DFT results

Calculations on a vacancy on an O site with N incorporated, near the interface of Al₂O₃ on 4H-SiC(0001) (depth 0.8 Å from interface 1 into amorphous Al₂O₃, 4H-SiC Si face (0001)) with HSE06 (remark: one site in one model; includes a wider rearrangement of the stack; not checked against measurements) yield an energy of the passivation reaction with atoms taken from or returned to N₂ molecules, for a Fermi level in the middle of the 4H-SiC band gap (negative when exothermic) of -1.41 eV and a defect passivation reaction energy from NH₃ evolving 3/2 H₂, exothermic negative, EF at midgap of 4H-SiC of -0.30 eV. Calculations on V_O–N complex near the a-SiO₂/a-InGaZnO₄ interface (d_int = 3.1 Å (in a-InGaZnO₄, from interface #2)) with HISS (remark: one site in one model; a lower structure may be missing; the passivant doesn't stay bonded at the defect; includes a wider rearrangement of the stack; an unsure charge correction; its depth differs with its charge; not checked against measurements) yield a reaction energy for defect passivation using N₂ molecules as source or sink of atoms, Fermi level at the middle of the amorphous InGaZnO₄ band gap (exothermic negative) of -0.03 eV and an energy of reaction for passivation from NH₃ with 3/2 H₂ given off, Fermi energy at midgap of amorphous InGaZnO₄ (negative = exothermic) of 1.20 eV.